DFT results

crystal & symmetry & case & functional & remark & result & experimental value \\
\hline
ordered Sn$_{0.5}$Ge$_{0.5}$O$_2$ & P2/c & (001) slab, t$_{film}$ = 5.1 Å & r2SCAN meta-GGA & doubtful: it includes the strain energy of another functional's geometry & γ$_{surf}$ 1.24 J/m2 & - \\
NbTaC & P3m1 & - & DFT-LDA & - & calculated energy band gap 0.00 eV & - \\
GaAl$_3$AsSb$_3$ & R3m & (11$\bar{2}$0) slab, t$_{film}$ = 10.8 Å & DFT (PBE) & - & γ$_{surf}$ 0.50 J/m2 & - \\
zinc-blende AlAs & F-43m & - & HSE06 hybrid DFT & doubtful: the step to a band edge, which was taken from another method's bands, may not hold here & calculated maximum gap around the Fermi energy 2.467 eV; calculated E$_{gap}$ (HOMO-LUMO) 2.467 eV & band gap = 2.16 eV (approximate) \\
WMoSeTe$_3$ & Pm & - & r2SCAN+rVV10 & doubtful & hole eff. mass (directional harmonic avg.) 1.315 m0 & - \\
GaAlNP & Pmn21 & - & PET-OMat-S (machine-learned potential) & - & B$_0$ 104 GPa & - \\
IrSn$_2$ & Fm$\bar{3}$m & (111) slab, t$_{film}$ = 14.7 Å & PBE+rVV10L & - & γ$_{surf}$ 0.94 J/m2 & - \\
TiW$_2$ & Fmmm & (001) slab, t$_{film}$ = 20.0 Å & DFT-LDA & doubtful: it includes the strain energy of another functional's geometry & γ$_{surf}$ 3.32 J/m2 & - \\
ScGe$_2$NbO$_8$ & I$\bar{4}$m2 & - & DFT (PBEsol) & - & density 5.089 g/cm3; average nearest-neighbor distance 1.802 angstrom; a-axis length 6.572 angstrom; c 6.211 angstrom; mean Ge–neighbor distance (4 nearest neighbors) 1.750 angstrom & - \\
α-ZrNI & Pmmn & - & r2SCAN+D3(BJ) & - & cell volume per atom 24.3 Å3/atom & - \\
CdCuSe$_2$ & R3m & - & MACE-MPA-0 (machine-learned potential) & - & B$_0$ 44 GPa & - \\
ordered TaAs$_{0.5}$P$_{0.5}$ & P$\bar{6}$m2 & (11$\bar{2}$0) slab, t$_{film}$ = 8.4 Å & DFT (PBE) & - & density of states within about 0.2 eV of the Fermi energy 0.461 states/eV per atom & - \\
CaMgS$_2$ & R$\bar{3}$m & point defect Ga$_{\mathrm{Mg}}$, substituted fraction x = 1/7 & DFT (PBE) & - & total magnetic moment per cell 1 μ_B; maximum local spin moment 0.442 μ_B & - \\
WMo$_3$S$_6$Se$_2$ & P3m1 & point defect Bi$_{\mathrm{S}}$ (site 4 of 6), substituted fraction x = 1/18 & GFN1-xTB (tight binding) & doubtful: it relaxed to a cell whose proportions differ from the given one's by over 8% & calculated E$_{gap}$ (HOMO-LUMO) 0.000 eV & - \\
Cu$_2$Zn & C2/m & (100) slab, t$_{film}$ = 7.9 Å & DFT (PBE) & - & γ$_{surf}$ 1.26 J/m2 & - \\
ZrO$_2$ & - & thin film exposing the (010) face, with a thickness of about 8 Å & DFT-LDA & - & ionization potential (IP) 3.80 eV & - \\
TaNb3P4 & C2 & Pb substituting for P (site 3 of 3), 1 in 16 & r2SCAN meta-GGA & - & energy of substitution 4.74 eV & - \\
InGaSb2 & P3m1 & (11-20) surface, 9.1 Å film & PET-OMAD-S+D3(BJ) (machine-learned potential) & - & γ$_{surf}$ 0.64 J/m2 & - \\
TaNbC2 & R-3m & neutral Nb vacancy, 28-atom cell, from the pure elements & SevenNet-l3i5 (machine-learned potential) & - & ΔE$_f$ 3.75 eV & - \\
MnZnSe$_2$ & P$\bar{3}$m1 & (10$\bar{1}$0) slab, t$_{film}$ = 13.0 Å & DFT-LDA & - & magnetic moment per atom 1.21 μ_B/atom & - \\
CeZrO$_2$S$_2$ & R3m & - & SevenNet-l3i5+D3(BJ) (machine-learned potential) & - & lowest Γ-point phonon frequency excluding acoustic modes (imaginary reported as negative) 79.91 cm^-1 & - \\
ordered Si$_{0.125}$Ge$_{0.875}$ & Pmm2 & point defect Va$_{\mathrm{Ge}}^{0}$ (site 2 of 5), in the silicon-rich limit, using a cell of 32 atoms & rSCAN & doubtful: it includes the strain energy of another functional's geometry & ΔE$_f$ 3.34 eV & - \\
Na3Ag2Cl5 & Immm & (010) surface, 5.5 Å film & PET-OMat-S (machine-learned potential) & - & γ$_{surf}$ 0.13 J/m2 & - \\
ordered CdS$_{0.625}$Se$_{0.375}$ & P3m1 & point defect Al$_{\mathrm{Cd}}$ (site 7 of 8), 4.17% Al doping & DFT (PBEsol) & - & calculated maximum gap around the Fermi energy 0.392 eV; calculated E$_{gap}$ (HOMO-LUMO) 0.000 eV & - \\
CaMgF$_4$ & Cmmm & (010) slab, t$_{film}$ = 3.6 Å & HSE06@PBE & - & calculated energy band gap 6.02 eV & - \\
ordered W$_{0.5}$Mo$_{0.5}$N & P3m1 & point defect S$_{\mathrm{N}}$ (site 1 of 8), 4.17% S doping & r2SCAN meta-GGA & - & density of states within about 0.4 eV of the Fermi energy 0.390 states/eV per atom & - \\
ordered Ta$_{0.4}$Nb$_{0.6}$P & P$\bar{6}$m2 & point defect Va$_{\mathrm{P}}^{0}$ (site 2 of 3), cell size N$_{atoms}$ = 30 & DFT (PBEsol) & - & mean outward displacement of first-shell atoms from the defect site -0.013 angstrom; maximum atomic displacement in the host lattice 0.043 angstrom & - \\
CoNiSi$_4$ & R$\bar{3}$m & (11$\bar{2}$0) slab, t$_{film}$ = 5.7 Å & DFT (PBE) & doubtful: it includes the strain energy of another functional's geometry & γ$_{surf}$ 1.59 J/m2 & - \\
β-La & - & point defect Li$_{\mathrm{La}}$, substituted fraction x = 1/27 & PET-OMAD-S (machine-learned potential) & - & energy of substitution -0.21 eV & - \\
BaCu$_2$Se$_2$ & I4/mmm & point defect Cu$_{\mathrm{Se}}^{0}$, relative to the pure elements, supercell of 25 atoms & DFT (PBEsol) & - & ΔE$_f$ 3.10 eV & - \\
NbSSe & - & point defect Te$_{\mathrm{Se}}$ in a sheet, substituted fraction x = 1/12 & MACE-MPA-0 (machine-learned potential) & - & energy of substitution 0.45 eV & - \\
AlBN2 & P3m1 & (11-20) surface, 8.6 Å film & HSE06@PBE & - & ionization potential (IP) 6.00 eV & - \\